DFT results

| crystal | space group | functional | result |
|---|---|---|---|
| ytterbium thioaluminate (YbAl2S4) | Cccm | r2SCAN shifted to the HSE06 gap + SOC | refractive index n_a at 589 nm 2.24; index of refraction for b-polarized light (589 nm) 2.22; real part of the refractive index for E ∥ c at 589 nm 2.21 |
| Cs3NbBr7 | Cm | r2SCAN+rVV10 shifted to the HSE06 gap | refractive index at 589 nm for light polarized at 30° to a 1.85; index of refraction for b-polarized light (589 nm) 1.86; principal refractive index at 589 nm (axis inclined 50° to c) 1.92 |